1. Ta4Nb3 in R-3m: DFT-r2SCAN per-atom electron population of the occupied Ta(5d) states 4.0, centre of gravity of the occupied Ta 5d states with respect to the Fermi energy -1.67 eV, per-atom electron population of the occupied Nb(4d) states 4.3, centre of gravity of the occupied Nb 4d states with respect to the Fermi energy -1.68 eV
2. Pt₅Au₃ in Pmmm: DFT-r2SCAN per-atom electron population of the occupied Pt(5d) states 9.0, centre of gravity of the occupied Pt 5d states with respect to the Fermi energy -2.86 eV, per-atom electron population of the occupied Au(5d) states 9.7, centre of gravity of the occupied Au 5d states with respect to the Fermi energy -4.26 eV
3. La₅Sn₁₁ in Immm: DFT-r2SCAN per-atom electron population of the occupied Sn(5p) states 2.5, centre of gravity of the occupied Sn 5p states with respect to the Fermi energy -2.10 eV
4. C₁₂H₈N₄O₁₄Pr₂ in C2/c: r2SCAN+rVV10 per-atom electron population of the occupied Pr(5d) states 1.1, occupied Pr 5d band centre relative to the VBM -3.91 eV, per-atom electron population of the occupied C(2p) states 2.2, occupied C 2p band centre relative to the VBM -5.56 eV, per-atom electron population of the occupied O(2p) states 4.7, occupied O 2p band centre relative to the VBM -3.13 eV